DFT results

WC+SOC gives Ta2WGe6 in C222 (-3% uniaxial strain along [100]) a density of states within about 0.2 eV of the Fermi level of 0.321 states/eV per atom. GGA-PBE predicts that monoclinic Au5Ag in P2/m, no. 10 (+2.4% biaxial strain in the (001) plane, other dimensions held) has a density of states within about 0.2 eV of the Fermi level of 0.268 states/eV per atom and a mean in-plane stress, positive in tension of 5.539 GPa.